* P21/c monoclinic phase of Hf$_{0.5}$Zr$_{0.5}$O$_2$ with Si dopants occupying 6.25% of cation sites, in-plane lattice fixed to the polar phase's (111) plane at -3% biaxial strain, most stable orientation of this phase, one Hf$_{15}$Zr$_{15}$Si$_2$O$_{64}$ special quasirandom structure: r²SCAN+rVV10 (remark: the monoclinic phase is strongly distorted) average Bader charge per Si atom 3.31 e, average Bader charge per Hf atom 2.72 e, average Bader charge per Zr atom 2.69 e, average Bader charge per O atom -1.37 e
* Si-alloyed polar Pca2₁ ZrO$_2$ with Si on 6.25% of cation sites, in-plane lattice fixed to the polar phase's (001) plane at -3% biaxial strain, most stable orientation of this phase, one Zr$_{30}$Si$_2$O$_{64}$ special quasirandom structure: r²SCAN+rVV10 average Bader charge per Si atom 3.31 e, average Bader charge per Zr atom 2.69 e, average Bader charge per O atom -1.36 e
* non-polar Pbcn phase of HfO$_2$ with 6.25% of the cations replaced by Si, in-plane lattice fixed to the polar phase's (001) plane at 0% biaxial strain, most stable orientation of this phase, one Hf$_{30}$Si$_2$O$_{64}$ special quasirandom structure: r²SCAN+rVV10 average Bader charge per Si atom 3.29 e, average Bader charge per Hf atom 2.75 e, average Bader charge per O atom -1.39 e
* HfO$_2$ (tetragonal, P42/nmc) with [Si] = 12.5% of cation sites and the dopants filling consecutive cation planes normal to the FE-phase a axis one by one, variable-cell relaxation to zero stress, Hf$_{28}$Si$_4$O$_{64}$ supercell: r²SCAN+rVV10 (remark: the tetragonal cell is distorted, and is tetragonal only on average) average Bader charge per Si atom 3.31 e, average Bader charge per Hf atom 2.74 e, average Bader charge per O atom -1.40 e